First-principles data

Calculations on a (0001) film of MgCd3 (about 10 Å thick, with Sc for the outermost Mg) with PBEsol yield an average nearest-neighbor distance of 3.012 Å, a thickness between the outermost atoms of 7.663 Å and a nearest-neighbour distance from a substitution site to the rest of the slab of 3.034 Å.
With PBE+D3(BJ), we obtain for the Bi_Te defect (next to 1 Pt and 2 Ti) in TiPtSe2Te2 (Pm, monoclinic) (1 in 8) a unit-cell edge length a of 5.984 Å, a lattice constant b of 3.673 Å, a unit-cell edge length c of 6.213 Å, an average nearest-neighbor distance at the 3-coordinate dopant site of 2.962 Å and an atomic volume change ΔΩ/Ω_0 of 0.235 %.
Calculations on NaPb (P4/mmm) with PBE+SOC yield an average DOS within approximately ±0.2 eV of the Fermi level of 0.475 states/eV per atom and a Fermi velocity averaged over the Fermi surface of 8.348 10⁵ m/s.
With PBEsol, we obtain for Cs4HfZrI7Br5 (P1, triclinic) a mean nearest-neighbour distance of Br of 2.595 Å.